Calculated properties

- SiO2 (amorphous, ordinary density, from bond switching), one He atom, in the ring of 7 Si and 7 O forming one cell's limiting constriction, whose centre lies 2.42 Å from the nearest atom of the undistorted network, shortest contact 2.46 Å for He···O: PBE0-D3(BJ) on r2SCAN+rVV10 geometries (remark: the same calculation in r2SCAN+rVV10 missed its lab check on average over such films; the glass is a bond-switching model) E_a for permeation (highest transition state on the easiest route through the glass vs. the free gas) 0.10 eV, migration barrier from the lowest-energy site to the highest saddle point on the most favorable path through the glass 0.14 eV